Q: What does TASK give for monoclinic Cu2HgGeS2Se2 (C2, No. 5)?
A: The hole mass (harmonic mean over directions) is 0.234 m_e.

Q: What does HSE06 give for trigonal Au2CuAl3 (P-3m1, No. 164) (remark: without LO-TO splitting)?
A: The highest zone-center phonon is 272 cm⁻¹.